Calculated properties

MgZrN2(101) (I4_1/amd), slab thickness = 8.0 Å
functional: HISS
computed direct band gap: 3.247 eV

AlB2-type ScB2(10-11), slab thickness = 17.1 Å
functional: HSE06
density of states within about 0.2 eV of the Fermi energy: 0.217 states/eV per atom

Pb3O4 (P42/mbc), P substituting for O (site 2 of 2), 1 in 16
functional: r2SCAN
length of lattice vector c: 6.730 angstrom
average distance from the dopant site to its 3 nearest neighbors: 2.660 angstrom
change in cell volume per atom: 2.003 %

TaWS3Se, neutral v_S defect (site 1 of 3) in a sheet, 36-atom supercell, elemental reference states
functional: MACE-MPA-0 (machine-learned potential)
formation energy E_f: 2.85 eV